Calculated properties

* ordered CuAl0.75Ga0.25Se0.5Te1.5 (P1): DFT (PBEsol) Cu2Ga2SeTe3–Cu2Al2SeTe3 mixing energy (Cm endmembers as reference) -0.743 meV/atom